Computed values

We ran RPBE on Ta solute at the Σ9 (111)/(-1-15)[1-10] asymmetric tilt GB in fcc Cu (one solute atom per 1.00 nm²) (remark: the same calculation in r2SCAN missed its lab check) and found that its segregation energy from a substitutional site in bulk Cu (negative if bound) (most stable site) is -0.35 eV.